Calculated properties

the BiAgSTe (100) surface in P4/nmm, No. 129 (slab thickness = 11.7 Å) was studied in MS1 (remark: doubtful: it includes the strain energy of another functional's geometry), where its surface energy equals 0.09 J/m².
Within WC, the cadmium metastannate (100) surface in Pnma, No. 62 (slab thickness = 11.2 Å) (remark: doubtful: it includes the strain energy of another functional's geometry) is found to have a surface energy of 1.38 J/m².
the Au₂SrGe₂ (110) surface in P4/nmm, No. 129 (slab thickness = 6.7 Å) was studied in HSE12s (remark: doubtful: it includes the strain energy of another functional's geometry), where its surface energy equals 0.84 J/m².
Within HISS, the Cs₂TeI₄ (101) surface in I4/mmm, No. 139 (slab thickness = 6.4 Å) (remark: doubtful: it includes the strain energy of another functional's geometry) is found to have a surface energy of 0.05 J/m².
Within r2SCAN meta-GGA, the AlGa₂PtLa (100) surface in Imm2, No. 44 (slab thickness = 4.3 Å) is found to have a surface energy of 1.35 J/m².
the BiAuSr (11-20) surface in P-6m2, No. 187 (slab thickness = 9.5 Å) was studied in DFT (PBEsol), where its surface energy equals 0.66 J/m².
The (10-10) surface of Mg3PdGa2Al3 in P-62m (5.9 Å film) was studied in rev-vdW-DF2 (remark: doubtful: it includes the strain energy of another functional's geometry), where its surface energy equals 1.07 J/m².
The (100) surface of SrPtGa3 in Cmcm (6.3 Å film) was studied in r2SCAN meta-GGA, where its surface energy equals 1.13 J/m².
Within HSE06 hybrid DFT, the Ga₂RuSc₆ (10-10) surface in P-62m, No. 189 (slab thickness = 13.2 Å) (remark: doubtful: it includes the strain energy of another functional's geometry) is found to have a surface energy of 1.37 J/m².
Within SevenNet-l3i5 (machine-learned potential), the SrKBr₃ (100) surface in Cmcm, No. 63 (slab thickness = 8.8 Å) is found to have a surface energy of 0.24 J/m².
The (110) surface of Ag2HgGeS2Se2 in Fmm2 (11.5 Å film) was studied in PET-MAD-S 1.6 (machine-learned potential), where its surface energy equals 0.41 J/m².
the Al₂Fe₃ (100) surface in Fdd2, No. 43 (slab thickness = 6.4 Å) was studied in HISS (remark: doubtful: it includes the strain energy of another functional's geometry), where its surface energy equals 1.69 J/m².
Within DFT (PBEsol), the Ru₂CaGeAs (100) surface in I4mm, No. 107 (slab thickness = 8.4 Å) is found to have a surface energy of 1.81 J/m².
Within TM, the PdBaCl₄ (010) surface in Pbcn, No. 60 (slab thickness = 18.6 Å) (remark: doubtful: it includes the strain energy of another functional's geometry) is found to have a surface energy of 0.27 J/m².
Within r2SCAN+D4, the Cu₂BeI₄ (101) surface in I-42m, No. 121 (slab thickness = 10.5 Å) is found to have a surface energy of 0.21 J/m².
Within r2SCAN+rVV10, the SnPb₃Se₄ (100) surface in I4/mmm, No. 139 (slab thickness = 6.1 Å) is found to have a surface energy of 0.26 J/m².